Simulation summary

* the reaction RhCp(CO)2* → Rh(cyclo[CCHCHCHCH])(CO)2* + H* on Rh(211) precovered with 7.9 NH per nm², 1.78 nm² cell: harmonic transition-state theory on rev-vdW-DF2 (remark: this method missed its lab check on clean surfaces' barriers; the barrier may be too low, as DFT didn't follow the whole path; DFT didn't follow the whole path; the saddle is mainly another motion than the bond's breaking; may be too fast, as any rise to the separated fragments isn't counted) log10 of the reactive uptake coefficient at 300 °C, excluding site blocking by the layer 0.0